DFT results

(101) surface of α-cristobalite SiO2 with 4.9 Q³ silanols/nm², band of the skeletal bend at CH bonded to two C and Ru (mixed with the bend of CH bonded to two C and Ru; skeletal bend at Ru bonded to five C and two O; the higher in wavenumber of 2 such; one mode per cell) at the reacting site after the step O-H* + RuCp2 → O-Ru(C5H5)* + CpH, A_cell = 1.6 nm²; PBEsol (remark: not checked against measurements; the product may have lower forms); infrared intensity (per cell, field normal to the surface): 2.4 km/mol
gas-phase dissociative electron attachment e⁻ + TiCl4(OMe2) → TiCl3(OMe2)⁻ + Cl; B2GP-PLYP-D3(BJ)//ωB97X-D3(BJ) (remark: not checked against measurements); thermochemical threshold energy at 0 K: 1.86 eV
amorphous mixed oxide of indium, gallium and zinc in the atomic proportions 3:1:2, O atom (bonded to 2 In and 1 Ga; 3.35 Å from the defect) at interstitial H (charge +1; as a hydroxyl; nearest metals Zn at 2.5 Å, Ga at 2.5 Å, In at 2.6 Å, In at 2.8 Å and In at 2.9 Å); r2SCAN (remark: such values missed their lab check; a learned potential made the glass); quadrupole coupling C_Q of ¹⁷O: 5.11 MHz; field-gradient asymmetry η: 0.55
aqueous-phase Si–N bond scission by F⁻/NH4⁺ in the SiN_x model cluster Si(NHSiH3)2F-NHSiH3, 3 additional explicit water molecules, 1 M preassociated etchant, associative pathway; LC-ωPBE-D3(BJ)/SMD//B3LYP-D4 (remark: this method missed its lab check); Gibbs energy of the reactant complex relative to the separated reactants (25 °C): 26.2 kJ/mol; Gibbs energy of the first transition state relative to the separated reactants (Si-F forms, 25 °C): 49.3 kJ/mol; Gibbs energy of the first intermediate relative to the separated reactants (adduct, 25 °C): 13.7 kJ/mol; Gibbs energy of the second transition state relative to the separated reactants (H transfer, 25 °C): 29.0 kJ/mol; Gibbs energy of the second intermediate relative to the separated reactants (adduct, 25 °C): 26.8 kJ/mol; Gibbs energy of the third transition state relative to the separated reactants (Si-N breaks, 25 °C): 49.6 kJ/mol
gaseous Se(OH)(OiPr)⁻, doublet, anion of: hydroxo(isopropoxo)selenium; ωB97X-D3(BJ); Hirshfeld charge on the Se atom: -0.15 e; Hirshfeld charge on the hydroxo ligand: -0.36 e; Hirshfeld charge on the isopropoxo ligand: -0.49 e; Hirshfeld spin population on the Se atom: 0.69; Hirshfeld spin population on the hydroxo ligand: 0.15; Hirshfeld spin population on the isopropoxo ligand: 0.16
gas-phase reaction TiCl3(OCH2CF3) → TiCl3 + OCH2CF3; a collision-limit estimate on r²SCAN-D4//PBE0-D3(BJ) (remark: not checked against measurements); log10 of an upper bound on the high-pressure rate constant in s⁻¹ (200 °C): -24.9; log10 of an upper bound on the high-pressure rate constant in s⁻¹ (300 °C): -17.2; log10 of an upper bound on the high-pressure rate constant in s⁻¹ (400 °C): -11.8
Cl atom loss from gaseous AlCl3(CO) to form AlCl2(CO); r²SCAN-D4//ωB97X-D3(BJ) (remark: not checked against measurements); bond dissociation energy at 0 K: 4.81 eV
cadmium telluride (CdTe) (space group F-43m), γ-line for a rigid shift of 1/6[11-2] on the (111) plane, glide-set plane, p-type with a carrier density of 2×10²⁰ cm^-3; HSE06 on r²SCAN geometries (remark: not checked against measurements); unstable stacking fault energy (relaxed only along the normal): 458 mJ/m²; fault energy after the whole slip (relaxed only along the normal): 8.8 mJ/m²